Task: estimate the RPBE//rev-vdW-DF2 result for the loss of one F atom from adsorbed SiF3 to the Rh(211) surface, leaving SiF2* and F*.
Answer: forward activation barrier from the adsorbed reactant 0.98 eV

Q: What does rev-vdW-DF2 give for SiF4* → SiF3* + F* on Si-terminated tetragonal MoSi2(112) with 7.3 preadsorbed Si atoms/nm² (1.24 nm² cell) (remark: this method missed its lab check on clean surfaces' barriers; the search may have missed a lower arrangement of the layer)?
A: The forward activation barrier from the adsorbed reactant is 0.61 eV, the ETS relative to the gas-phase reactant is 0.34 eV and the transition-state energy relative to that on the clean surface, both referenced to the gas phase is -0.27 eV.

Task: estimate the RPBE//rev-vdW-DF2 result for the reaction MoCpCl* → MoCl* + (Cp)* on Mo(110).
Answer: forward activation barrier from the adsorbed reactant 0.37 eV

Task: estimate the r²SCAN+rVV10//rev-vdW-DF2 result for the reaction SiHBr* → SiH* + Br* on Si-terminated C54-TiSi2(111) (remark: the same calculation in rev-vdW-DF2 missed its lab check).
Answer: forward activation barrier from the adsorbed reactant 0.62 eV

Q: What does r²SCAN+rVV10//rev-vdW-DF2 give for the reaction COH* → CO* + H* on Ru(0001) (remark: the same calculation in rev-vdW-DF2 missed its lab check)?
A: The forward activation barrier from the adsorbed reactant is 1.03 eV.

Task: estimate the optB88-vdW//rev-vdW-DF2 result for CHCH(C)O* dissociation into CHCHO* and C* on Ir(211) (remark: the same calculation in rev-vdW-DF2 missed its lab check).
Answer: forward activation barrier from the adsorbed reactant 0.52 eV

Task: estimate the r²SCAN+rVV10//rev-vdW-DF2 result for the loss of one H atom from adsorbed CH3C to the Co(0001) surface, leaving CH2C* and H* (remark: the same calculation in rev-vdW-DF2 missed its lab check).
Answer: forward activation barrier from the adsorbed reactant 0.67 eV

Task: estimate the optB88-vdW//rev-vdW-DF2 result for the reaction Ni(acac)2* → Ni(CH3C(O)CHC(CH2)O)(acac)* + H* on Ni/Si-terminated NiSi(111) precovered with 2.6 Si per nm² (1.54 nm² cell, acac: acetylacetonate) (remark: the same calculation in rev-vdW-DF2 missed its lab check on clean surfaces' barriers).
Answer: forward activation barrier from the adsorbed reactant 1.30 eV and ETS relative to the gas-phase reactant -0.54 eV